First-principles data

NbIr3 (Pm-3m), at 600 K / DFT-r2SCAN / cubic force at classical thermal amplitudes (% of harmonic): 18 / percentage share of four-phonon interactions in the scattering of heat-conducting phonons: 32 / coherences' conductivity κ$_{C}$ as a percentage of total lattice thermal conductivity: 1
calcite-type aluminum orthoborate / DFT-r2SCAN / averaged LO-phonon energy E$_{LO}$: 107 meV
KBC$_{4}$N$_{4}$ (I4$_{1}$/a, No. 88) / DFT-r2SCAN / F$_{vib}$(50 K): 110 meV per atom / F$_{vib}$(100 K): 107 meV per atom / F$_{vib}$(200 K): 94 meV per atom / F$_{vib}$(298 K): 73 meV per atom / F$_{vib}$(600 K): -21 meV per atom / F$_{vib}$(1000 K): -195 meV per atom
BaAu2SiSe3S (P1), holes / r²SCAN+SOC (remark: The undoped crystal's own electrons and holes change the coefficient by 10 μV/K or more up to 10¹⁸ per cm³ at 900 K, and the second set's often at heavier doping and lower temperature too. Those values hang on the gap, and on giving electrons and holes the same relaxation time. r2SCAN usually makes a gap too narrow. HSE06 gives these bands a gap of 1.41 eV) / largest ratio of power factor to scattering time at 300 K: 3.6 ×10¹⁰ W/(m K² s) / largest ratio of power factor to scattering time at 600 K: 9.2 ×10¹⁰ W/(m K² s) / largest ratio of power factor to scattering time at 900 K: 15 ×10¹⁰ W/(m K² s)